Computed values

TaNb3Bi4 in Pmm2 | PBE | longest distance from Ta to its first shell of neighbours 2.897 Å
ordered Ta<sub>0.5</sub>Nb<sub>0.5</sub>N in Pm, no. 6, -2% biaxial strain parallel to (001) | PBE | longest distance from Ta to its first shell of neighbours 2.231 Å | strain normal to the (001) plane 1.149 %
Ta<sub>3</sub>Nb<sub>4</sub>N<sub>7</sub> in C2/m, no. 12, at 1.5 GPa | PBEsol | longest distance from Ta to its first shell of neighbours 2.177 Å | change in volume -0.434 %
Ta<sub>2</sub>O<sub>5</sub> in Cm, no. 8, +0.8% [001] uniaxial strain | PBE | longest distance from Ta to its first shell of neighbours 2.291 Å | mean transverse strain -0.188 %
TaVO<sub>5</sub> in C2/m, no. 12, +1% biaxial strain parallel to (001) | PBE | longest distance from Ta to its first shell of neighbours 2.162 Å | strain normal to the (001) plane -1.350 %
Hf<sub>2</sub>ZrTaO<sub>8</sub> in Pmm2, no. 25, -0.5% biaxial strain parallel to (001) | PBE | longest distance from Ta to its first shell of neighbours 2.044 Å | strain normal to the (001) plane 0.240 %
WTa<sub>3</sub>O<sub>8</sub> in Pmmm, no. 47, -1.6% [100] uniaxial strain | PBE | longest distance from Ta to its first shell of neighbours 2.081 Å | mean transverse strain 0.432 %
Y3TaO7 in C2221, -3% biaxial strain in the (001) plane | PBEsol | longest distance from Ta to its first shell of neighbours 2.002 Å | strain normal to the (001) plane 2.283 %
Ta2ZnSn in Pmmm, +0.8% biaxial strain in the (001) plane | PBE | longest distance from Ta to its first shell of neighbours 3.018 Å | strain normal to the (001) plane -0.436 %
TaPt<sub>2</sub>Te<sub>6</sub> in C2/m, no. 12, at 1.5 GPa | r2SCAN+D3(BJ) | longest distance from Ta to its first shell of neighbours 2.797 Å | change in volume -3.775 %
TaNbO5 in Pm, +2.4% biaxial strain in the (010) plane | PBE | longest distance from Ta to its first shell of neighbours 2.207 Å | strain normal to the (010) plane -0.943 %
ordered Ta<sub>0.75</sub>Nb<sub>0.25</sub>C in C2/m, no. 12, -0.8% [010] uniaxial strain | r2SCAN | longest distance from Ta to its first shell of neighbours 2.237 Å | mean transverse strain 0.190 %
Ti<sub>3</sub>TaAl<sub>8</sub> in Imm2, no. 44, +1% biaxial strain parallel to (010) | PBEsol | longest distance from Ta to its first shell of neighbours 3.059 Å | strain normal to the (010) plane -0.683 %
Ta<sub>3</sub>V in P2/m, no. 10, +0.8% biaxial strain parallel to (001) | PBEsol | longest distance from Ta to its first shell of neighbours 3.312 Å | strain normal to the (001) plane -0.929 %
HfTa3C4 in C2/m, -2% biaxial strain in the (100) plane | r2SCAN | longest distance from Ta to its first shell of neighbours 2.229 Å | strain normal to the (100) plane 1.296 %
TiTaAl<sub>4</sub> in Imma, no. 74, +0.8% biaxial strain parallel to (100) | PBEsol | longest distance from Ta to its first shell of neighbours 3.096 Å | strain normal to the (100) plane -0.604 %